First-principles data

With HISS, we obtain for the complex formed by a substitutional Au dopant and a substitutional Sn dopant in Si-I (total spin moment of 1 μB in the 0 charge state and 0 μB in the -1 charge state) (remark: such values missed their lab check) an emission width at 0 K (electron capture at charge 0) of 0.11 eV and an emission width at 0 K (hole capture at charge -1) of 0.11 eV. With r²SCAN on HSE06 geometries, we obtain for Ti on the Zr site in monoclinic ZrO2 in P2_1/c, no. 14 (charge -1, spin 1/2, about C1 symmetry, nucleus: O with 2 Zr at 2.01 to 2.12 Å and 1 Ti at 2.05 Å, 2.05 Å from the atom with the most spin) a quadrupole coupling eQVzz/h of ¹⁷O of 0.69 MHz and a net spin on the atom (in its Voronoi cell) of 0.016 electrons. Calculations on MgZnO2 (Pmc2₁) containing 6.6×10²⁰ cm⁻³ Ce dopants on Zn sites (Ce occupancy of 3.12% of the Zn sites) (non-SOC calculation, ordered alloy host at its undoped r2SCAN lattice constants, periodic neutral impurity array) with LAK on r²SCAN geometries (remark: not checked against measurements) yield a magnetic moment per dopant of 1.01 μB, a magnetic moment on Ce of 0.99 μB and a magnetic moment on Ce's neighbors of -0.04 μB. Calculations on atomic N adsorbed on Ru(0001) precovered with 2.9 tmm per nm² (1.02 nm² cell, tmm: trimethylenemethane) with r²SCAN+rVV10//rev-vdW-DF2 (remark: the same calculation in rev-vdW-DF2 missed its lab check on clean surfaces) yield a formation energy (against NH3(g) and H2(g)) of -0.09 eV and a change in adsorption energy from the clean surface (positive if weaker) of 0.29 eV. With r²SCAN+rVV10 + harmonic transition-state theory on rescaled rev-vdW-DF2 geometries and vibrations, we obtain for H diffusing outward at the Si/Ti-terminated (131) surface of TiSi2 in the C54 structure (axes a < b < c, 1.4 H atoms/nm², from its most stable site up to 2.15 Å deep to that on the surface, no tunneling) (remark: not checked against measurements) a log10 of the rate constant in s⁻¹ (200 °C) of 11.4, a log10 of the rate constant in s⁻¹ (300 °C) of 11.8 and a log10 of the rate constant in s⁻¹ (400 °C) of 12.0. Calculations on Si-doped AlP (F-43m, 3.8×10²⁰ cm⁻³, 1.56% of Al sites substituted) (periodically repeated neutral dopants, lattice constants fixed at the undoped r2SCAN values, no SOC) with r²SCAN (remark: not checked against measurements) yield a band velocity relative to the undoped band's (corrected for the array's band folding, at the Fermi surface) of 0.97, a spectral weight kept by the unfolded band (at the Fermi surface) of 95 %, a share of the band on Si (at the Fermi surface) of 3.9 % and a share of the band on the replaced atom before doping (at the Fermi surface) of 0.8 %. With r²SCAN, we obtain for a Zn atom (bonded to 4 O; 2.43 Å from the defect) at interstitial H (charge -1; as a hydroxyl; nearest metals Zn at 2.3 Å, Zn at 2.4 Å, Zn at 2.4 Å, In at 2.7 Å and Zn at 2.8 Å) in amorphous In-Zn mixed oxide with a molar In-to-Zn ratio of 1:3 (remark: not checked against measurements; a learned potential made the glass; it may ionize in a larger cell; metals trap two of the electrons, and in HSE06 such forms are almost never as stable as charge +1; includes a lasting rearrangement of the glass; without the cell's charged background, about 0.2 eV higher per unit of positive charge; with the core hole its sign may differ) an initial-state Zn 1s binding-energy shift (relative to its element's mean in the defect-free film) of -0.10 eV and an initial-state Zn 1s binding-energy shift (relative to the same atom without the defect) of 0.09 eV. With r²SCAN ΔSCF, we obtain for the complex formed by P on the Si site and P on the Si site in sinoite (Si2N2O) (charge 0, atom: P with 3 N at 1.53 to 1.68 Å and 1 O at 1.58 Å, part of the defect) (remark: such values missed their lab check, which had only other elements) a core-level P 2p binding-energy shift (relative to P on Si's site at charge +1) of -1.82 eV, an initial-state part of the P 2p shift (relative to P on Si's site at charge +1) of -1.85 eV and a final-state (screening) part of the P 2p shift (relative to P on Si's site at charge +1) of 0.03 eV. With optB86b-vdW on r²SCAN geometries, we obtain for vacancy-assisted Co migration in Al3Nb in I4/mmm, no. 139 (substituting for Al, as a complex with a vacant Al site) (remark: the same calculation in r2SCAN missed its lab check) an activation energy of diffusion at a fixed vacancy concentration of 1.35 eV. With r²SCAN on HSE06 geometries, we obtain for Mg on the Ge site in alpha-quartz GeO2 in P3_121, no. 152 (charge +1, spin 3/2, about C2 symmetry, nucleus: Ge with 4 O at 1.72 to 1.82 Å, 1.82 Å from the atom with the most spin, mean of 2 alike) (remark: a lower, rearranged state exists; the ground state is unsure) a quadrupole coupling eQVzz/h of ⁷³Ge of -41.7 MHz and a net spin on the atom (in its Voronoi cell) of -0.014 electrons. Calculations on W on Hf's site next to interstitial H in monoclinic HfO2 in P21/c (net spin 2 μB at charge +1 and 1 μB at charge 0, in a metastable form at charge +1) with DD-r²SCAN (remark: such values missed their lab check) yield a vertical emission energy if radiative (electron capture at charge +1) of 0.19 eV and a vertical photoionization energy (electron release from charge 0) of 5.73 eV. With HSE06 on r²SCAN geometries, we obtain for a Ga atom (bonded to 4 O at 1.80 to 1.94 Å) in amorphous Ga-Zn mixed oxide with a molar Ga-to-Zn ratio of 1:1 (sample 6, generated by quenching, no defect introduced) (remark: such values missed their lab check; a learned potential made the glass) a quadrupole coupling C_Q of ⁷¹Ga of 28.1 MHz. With r²SCAN+rVV10 on r²SCAN geometries, we obtain for (110) cleavage of TiSrO3 in Pm-3m, no. 221 (ideal cubic perovskite, cut sharing one atomic plane between the two sides, O terminating both halves) (remark: not checked against measurements; in r2SCAN the structure is unstable, or nearly so, even before it's strained; this cut was chosen for its relaxed work, and a flat one may break fewer bonds) a rigid work of separation (both faces together, unrelaxed) of 5.21 J/m² and a peak traction (in rigid separation, estimated at r2SCAN's peak opening) of 33.3 GPa. With HSE06 on r²SCAN geometries, we obtain for a Ga atom (neighbours O at 1.86, 1.87 and 1.88 Å; nearest metal Zn at 2.68 Å; 1.86 Å from the defect) with the most spin in its sphere at an O vacancy holding one H (charge 0; as H on metal; the missing O was bonded to 1 Ga and 3 Zn; nearest metals Zn at 1.6 Å, Ga at 1.9 Å, Zn at 2.3 Å, Zn at 2.3 Å and Ga at 3.2 Å) in amorphous Ga-Zn mixed oxide with a molar Ga-to-Zn ratio of 1:5 (remark: a learned potential made the glass; it may ionize in a larger cell; this form is never the stable one in HSE06) a net s spin on the atom (in its PAW sphere) of 0.146 electrons, a net p spin on the atom (in its PAW sphere) of 0.111 electrons and a net d spin on the atom (in its PAW sphere) of 0.004 electrons. Calculations on (111) cleavage of AlSb in F-43m, no. 216 (interlayer spacing 2.67 Å at the cut, Al termination on one face and Sb on the other) with PBEsol on rescaled r²SCAN geometries (remark: not checked against measurements; may depend on the slab's thickness) yield a rigid work of separation (both faces together, unrelaxed) of 2.20 J/m². With r²SCAN-D4/SMD//B3LYP-D4, we obtain for the aqueous reaction in which H2O2 combined with HCl oxidizes the silicon–silicon bond of SiH(SiH3)F-SiH3 (a molecular model of silicon) (microsolvated by 3 additional waters, 1 M etchant with its components preassociated, oxidation via a stepwise route) (remark: this method missed its lab check; in ωB97M-V/SMD it lies below a neighboring minimum, so is no barrier from that side) a Gibbs energy of the first transition state relative to the separated reactants (Si-O forms and H transfer, 25 °C) of 52.5 kJ/mol. Calculations on the reaction Co(DME)* + 2 Cl* → CoCl2(DME)(g) (DME = 1,2-dimethoxyethane) at the added Co atom (originally bonded to 4 Cl) on CoCl2(10-14) with one added CoCl2 unit (1.49 nm² cell) with ωB97M-V//r²SCAN+rVV10 (remark: not checked against measurements) yield a desorption energy of the etch product of 1.88 eV. Calculations on Ba on Hf's site in HfZrO4 in Cmmm with DD-RSH-CAM yield a transition level above valence band (-1/-2) of 1.72 eV and a transition level below conduction band (-1/-2) of 4.80 eV. Calculations on the complex formed by B on the Ga site and Fe on the Ga site in wurtzite GaN (charge 0, spin 5/2, about C1 symmetry, nucleus: Ga with 4 N at 1.94 to 1.95 Å, 3.22 Å from the atom with the most spin) with PBEsol on HSE06 geometries yield a net spin on the atom (in its Voronoi cell) of 0.015 electrons. Calculations on Ba,W-codoped polar orthorhombic Hf0.5Zr0.5O2 (Pca2₁) with 6.25% Ba and 6.25% W on the cation sites (zero stress, single Hf14Zr14Ba2W2O64 SQS, single domain, axis 1 ∥ long axis, axis 3 ∥ P (fluorite reference)) with r²SCAN+rVV10 (remark: not checked against measurements) yield an elastic constant C44 of 75 GPa, an elastic constant C55 of 59 GPa and an elastic constant C66 of 90 GPa. Calculations on a Ga atom (bonded to 4 O; 3.52 Å from the defect) at an O vacancy with one H 3.6 Å away (charge -1; as H on metal; the missing O was bonded to 1 Ga and 3 Zn; the metals nearest to the vacant site are Zn at 1.2 Å, Ga at 1.6 Å, Zn at 2.4 Å, Ga at 3.0 Å and Ga at 3.5 Å) in a-In–Ga–Zn–O with cation ratio In:Ga:Zn = 1:3:2 with r²SCAN (remark: not checked against measurements; a learned potential made the glass; metals trap two of the electrons, and in HSE06 such forms are almost never as stable as charge +1; without the cell's charged background, about 0.2 eV higher per unit of positive charge; with the core hole its sign may differ) yield an initial-state Ga 1s binding-energy shift (relative to its element's mean in the defect-free film) of -0.27 eV and an initial-state Ga 1s binding-energy shift (relative to the same atom without the defect) of 0.06 eV. With r²SCAN on HSE06 geometries, we obtain for the complex formed by Mg on the Ga site and a P vacancy defect in zinc-blende GaP (charge -1, spin 1/2, about Cs symmetry, nucleus: P with 4 Ga at 2.35 to 2.38 Å, 2.38 Å from the atom with the most spin, mean of 2 alike) a net spin on the atom (in its Voronoi cell) of 0.067 electrons. Calculations on an O atom (bonded to 4 Zn; 3.81 Å from the defect) at an O vacancy with one H 2.9 Å away (charge -1; as H on metal; the missing O was bonded to 4 Zn; the metals nearest to the vacant site are Zn at 1.5 Å, Zn at 1.6 Å, Zn at 1.8 Å, Zn at 2.3 Å and Zn at 3.2 Å) in amorphous In-Zn mixed oxide with a molar In-to-Zn ratio of 1:2 with r²SCAN (remark: not checked against measurements; a learned potential made the glass; it may ionize in a larger cell; metals trap two of the electrons, and in HSE06 such forms are almost never as stable as charge +1; without the cell's charged background, about 0.2 eV higher per unit of positive charge; with the core hole its sign may differ) yield an initial-state O 1s binding-energy shift (relative to its element's mean in the defect-free film) of 0.18 eV and an initial-state O 1s binding-energy shift (relative to the same atom without the defect) of -0.10 eV. Calculations on a Cl atom (bonded to W) of intact adsorbed WCl5 on bare Mo(110) (coverage 0.89 per nm²) with RPBE ΔSCF on r²SCAN+rVV10 geometries (remark: not checked against measurements; at best metastable, as a reacted form is lower; a charge-transfer final state, so the main line may lie higher) yield a core-level Cl 2p3/2 binding-energy shift (relative to Cl bonded to H in gaseous HCl, after adding the adsorbate-free surface's work function) of -5.55 eV.